First-principles data

DFT-HSE06 predicts that Ba1 F6 Re1 [R-3] has a largest on-site spin moment of 1.811 Bohr magnetons.